Calculations on CaCu5-type YCo5 with DFT-r2SCAN yield a magnetic moment per atom of 1.3 μB per atom. When it is measured, the saturation moment per atom is 1.37 μB (CaCu5 type, 1.4 K). With DFT-r2SCAN, we obtain for Sn3Ge4SeTe6 [No. 8] a formation enthalpy of -0.1 eV per atom.